Calculated properties

When KO4I in I41/a is calculated with GGA-PBEsol (remark: doubtful: it includes the strain energy of another functional's geometry), the heat of formation is -0.8 eV atom⁻¹. In experiments on KO4I (I41/a), the formation enthalpy is -467.2 kJ/mol (298 K).

We ran r²SCAN on HfZrSi2 in Cmmm (remark: doubtful: it includes the strain energy of another functional's geometry) and found that its heat of formation is -0.5 eV atom⁻¹.